First-principles data

Tl₂CdGeTe₄ (I4̄2m, No. 121) by r²SCAN => total magnetic moment per atom 0.00 Bohr magnetons per atom
antifluorite magnesium germanide (Fm3̄m, No. 225) by r²SCAN => calculated density 3.12 g/cm³, decomposition energy ΔEd (compound minus competing phases) -101 meV/atom, cohesion energy 2.79 eV atom⁻¹; vs lab value: density = 3.09 g/cm³ (298 K)
Sr₃Ge₂O₇ (I4/mmm, No. 139) by HSE => calculated energy gap 3.44 eV
RbLuCdTe₃(010) surface (Cmcm, No. 63) by r2SCAN+rVV10 => E_surf 0.30 J/m²
HgBeTe2 (I-42d), (102) surface by r2SCAN+rVV10 => E_surf 0.39 J/m²
AuIrTe₄ (P2/m, No. 10) by r2SCAN+rVV10 => calculated density 9.37 g/cm³, decomposition energy ΔEd (compound minus competing phases) -23 meV/atom, cohesion energy 3.77 eV atom⁻¹, Fermi-level density of states 0.15 per eV per atom
Mn₃Al₂Ge (Cmmm, No. 65) by r²SCAN => attenuation length at a wavelength of 30.4 nm from time-dependent DFT 38.7 nm, attenuation length at a wavelength of 58.4 nm from time-dependent DFT 19.7 nm, TDDFT reflectance at 30.4 nm 0.20 %, TDDFT reflectance at 58.4 nm 8.1 %
NaNbO₂ (P6₃/mmc, No. 194) by r2SCAN+rVV10 => calculated density 5.69 g/cm³, decomposition energy ΔEd (compound minus competing phases) -101 meV/atom, cohesion energy 5.92 eV atom⁻¹
Ba₃Ag₃Au₂ (P6̄2m, No. 189) by r²SCAN => cell volume per atom 32.0 Å3/atom
Heusler Pd₂MnGe(110) surface by r²SCAN => WF 4.52 eV
Hf4AlP (P4/mcc), (111) surface by r²SCAN => E_surf 2.16 J/m²
chalcopyrite copper aluminum ditelluride by DD-RSH-CAM with spin-orbit coupling => calculated smallest vertical gap relative to the band gap Eg, both from DD-RSH-CAM 0.04 eV
Cu₆FeSnS₈ (F4̄3m, No. 216) by r²SCAN => cell volume per atom 18.4 Å3/atom
weberite-type La₃TaO₇ by HSE => calculated smallest direct gap 5.21 eV, calculated density 7.16 g/cm³, decomposition energy ΔEd (compound minus competing phases) -44 meV/atom; vs lab value: band gap = 4.6 eV (orthorhombic weberite)
KSnAs (P63mc), (10-11) surface by r²SCAN (remark: may be polar) => E_surf 0.53 J/m²
IrSbTe (P2₁3, No. 198) by r2SCAN+D4 => mh* along the lightest direction 0.32 mₑ, hole effective mass in the heaviest direction 0.32 mₑ, density of states effective mass of holes mdh 1.82 mₑ, separation ΔE between the top valence band and the next lower band at the hole band edge 0.66 eV, minimum VB1–VB2 splitting over states near the VBM 0.36 eV, depth of the highest opposite-spin valence state below the valence band maximum 0.00 eV
Ba₂CuO₂Cl(101̄4) surface (R3̄m, No. 166) by r²SCAN => valence band maximum below the vacuum level 3.45 eV
PbTeO3 (P41) by strained cells' stresses (r2SCAN+rVV10) => P-wave modulus (AMSET input) 78 GPa
Ba₂CoTeO₆ (P3̄m1, No. 164) by r²SCAN => cell volume per atom 13.9 Å3/atom
Bi₂MgO₅(102) surface (Pbca, No. 61) by r²SCAN => E_surf 0.88 J/m²
BaRuB (P4/nmm, No. 129) by r²SCAN => enthalpy of formation -0.31 eV atom⁻¹
pyrochlore bismuth pyrotitanate by G0W0@r2SCAN, with spin-orbit coupling where it matters, at 300 K => DOS mass of electrons mde from G0W0 quasiparticle bands 1.63 mₑ
Ca2GeO4 (Pnma) by r²SCAN => shear modulus 48 GPa, Young's modulus 123 GPa
anti-bixbyite beryllium nitride(111) surface by r2SCAN+rVV10 => valence band maximum below the vacuum level 4.77 eV
Co₄Ga₃Ge (R3, No. 146) by r2SCAN+DMFT at 600 K with a fixed double counting (remark: with mostly assumed scattering) => paramagnetic DMFT electronic thermal conductivity at 600 K 12.5 W m⁻¹ K⁻¹
Ti₅CN₄ (R3̄m, No. 166) by r²SCAN => enthalpy of formation -1.77 eV atom⁻¹
copper barium tin selenide (BaCu₂SnSe₄) (P3₁21, No. 152) by HSE => κL along a at 300 K (HSE06, BTE) 0.94 W m⁻¹ K⁻¹, HSE06 phonon thermal conductivity in the b direction at 300 K from Boltzmann transport theory 0.94 W m⁻¹ K⁻¹, HSE06 κph(300 K) along the crystallographic c axis from the Peierls–Boltzmann equation 0.93 W m⁻¹ K⁻¹, phonon mean free path at 50% cumulative lattice thermal conductivity at 300 K (BTE, HSE06) 39.2 nm, average isotopically pure lattice thermal conductivity at 300 K (BTE, HSE06) 0.93 W m⁻¹ K⁻¹, relative contribution of four-phonon processes to the scattering of heat-carrying modes at 300 K, from the Boltzmann transport equation with HSE06 8.1 %
Tl₆WO₁₂ (R3̄, No. 148) by HSE => calculated smallest direct gap 1.41 eV, calculated Eg (with SOC) 1.40 eV
Hf₄Al₃ (P6/mmm, No. 191) by a learned potential, at 300 K with vibrations, on a structure that the potential relaxed and DFT didn't => volume at 300 K from a machine-learned potential including vibrational effects 19.19 Å3/atom
Lu₄Hf₃O₁₂ (P1̄, No. 2) by HSE => largest principal value of the lattice thermal conductivity tensor at 300 K (HSE06, phonon BTE) 3.58 W m⁻¹ K⁻¹
CaHgSi₂P₄ (I4̄, No. 82) by r²SCAN => enthalpy of formation -0.39 eV atom⁻¹
Ba₅Ga₆O₁₄ (Cmc2₁, No. 36) by r²SCAN => calculated density 5.45 g/cm³, decomposition energy ΔEd (compound minus competing phases) 42 meV/atom, cohesion energy 5.18 eV atom⁻¹